Calculated properties

* SrZn7O8 (space group P3m1, No. 156), (11-20) surface: the study of adsorption in HSE06+D4 (starting from r2SCAN's structures) H adsorption energy (HSE06+D4) 0.44 eV
* wurtzite boron phosphide (space group P63mc, No. 186), (10-10) surface: the study of adsorption in HSE06+D4 (starting from r2SCAN+rVV10's structures) H adsorption energy (HSE06+D4) -0.46 eV
* KGaTe2 (space group I-42d), (110) surface: the study of adsorption in HSE06+D4 (starting from r2SCAN's structures) H adsorption energy (HSE06+D4) 0.92 eV
* η-Hf3N2 (space group R-3m, No. 166), (01-15) surface: the study of adsorption in HSE06+D4 (starting from r2SCAN's structures) H adsorption energy (HSE06+D4) -1.61 eV
* Ba3Sb2O8 (space group R-3m, No. 166), (01-15) surface: the study of adsorption in HSE06+D4 (starting from r2SCAN's structures) H adsorption energy (HSE06+D4) -0.23 eV
* Hf2N (dihafnium nitride) (space group P42/mnm, No. 136), (1 1 1) surface: the study of adsorption in HSE06+D4 (starting from r2SCAN's structures) H adsorption energy (HSE06+D4) -1.39 eV
* Ti4C3N (space group R-3m, No. 166), (01-18) surface: the study of adsorption in HSE06+D4 (starting from r2SCAN's structures) H adsorption energy (HSE06+D4) -0.41 eV
* Mo5As4 (space group I4/m), (110) surface: the study of adsorption in HSE06+D4 (starting from r2SCAN's structures) H adsorption energy (HSE06+D4) -0.19 eV
* Na2CuP (space group Cmcm, No. 63), (1 0 0) surface: the study of adsorption in HSE06+D4 (starting from r2SCAN's structures) (remark: at this coverage) H adsorption energy (HSE06+D4) 0.83 eV
* Ta2Cr3Si (space group P63/mmc), (11-20) surface: the study of adsorption in HSE06+D4 (starting from r2SCAN's structures) H adsorption energy (HSE06+D4) -1.32 eV
* Ti3Si (space group P42/n, No. 86), (1 1 0) surface: the study of adsorption in HSE06+D4 (starting from r2SCAN's structures) H adsorption energy (HSE06+D4) -1.40 eV, N adsorption energy (HSE06+D4) -3.43 eV, difference in adsorption energies ΔE_ads(H) − ΔE_ads(N) from D4-corrected HSE06 2.03 eV
* Hf2NiGa3 (space group Cm, No. 8), (2 0 -1) surface: the study of adsorption in HSE06+D4 (starting from r2SCAN's structures) (remark: on one of two sides that nearly tie) H adsorption energy (HSE06+D4) -0.58 eV
* CaCu5 (space group P6/mmm, No. 191), (10-10) surface: the study of adsorption in HSE06+D4 (starting from r2SCAN's structures) H adsorption energy (HSE06+D4) -0.39 eV
* Zr2Ti2C3 (space group C2/m), (101) surface: the study of adsorption in HSE06+D4 (starting from r2SCAN's structures) H adsorption energy (HSE06+D4) -1.12 eV, N adsorption energy (HSE06+D4) -2.68 eV, difference in adsorption energies ΔE_ads(H) − ΔE_ads(N) from D4-corrected HSE06 1.565 eV
* Tl2ZrTe3 (space group P21/m), (001) surface: the study of adsorption in HSE06+D4 (starting from r2SCAN+rVV10's structures) (remark: at this coverage) H adsorption energy (HSE06+D4) 1.05 eV
* Al2GeTe (space group I-42d), (110) surface: the study of adsorption in HSE06+D4 (starting from r2SCAN's structures) H adsorption energy (HSE06+D4) -0.13 eV